DFT results

formula	case	method	remark	result
clean W(110) surface	band of the antisymmetric Mo-Cl stretch of Cl bonded to Mo and W (one mode per cell) at the reacting site before the step MoCl4* → MoCl3* + Cl* (earlier: MoCl5 dissociates at its bond to Cl), cell area 1.1 nm²	DFT (PBEsol)	-	average length of the stretching bonds 2.413 Å
H/Si(100)-(2×1) at 1 ML coverage (one H on each dimerized Si)	band of the Si-H stretch of SiH bonded to three Si (the 3rd highest in wavenumber of 3 such; one mode per cell) at the reacting site after the step Si-H* + Ir(acac)3 → Si-Ir(acac)2* + Hacac, cell area 1.2 nm²	r²SCAN+rVV10	the product may have lower forms	average length of the stretching bonds 1.497 Å; axial component of the bond's Cartesian interatomic force constant 15.6 eV/Å²